Computed values

Within DFT-r2SCAN, a Mo$_{i}^{0}$ center in Ta$_2$Mo$_4$C$_3$ in #12 (27 atoms/cell) is found to have a largest displacement magnitude among host-lattice atoms of 0.415 Å. Within r2SCAN+rVV10, a Pt$_{Ir}$ center (site 2 of 2) in Zr$_2$CrIr$_2$CuAl$_2$ in #115 (1 of 8 replaced) (remark: doubtful: it includes the strain energy of another functional's geometry) is found to have an energy of substitution of -0.08 eV. Within DFT-r2SCAN, a Si$_{As}$ center in Th3P4-type Pa$_3$As$_4$ (1 of 16 replaced) is found to have a lattice parameter a of 8.557 Å, an average distance from the impurity site to the 9 nearest atoms of 3.027 Å and a relative change in volume per atom of -0.190 %. The (100) surface of InAl4Sb5 in I-4 (4.9 Å film) was studied in HISS+SOC (remark: doubtful: it includes the strain energy of another functional's geometry), where its specific surface energy equals 1.04 J/m2.